Mo4O5 [I4/m] by LDA (remark: doubtful: it includes the strain energy of another functional's geometry) => E_form -1.34 eV per atom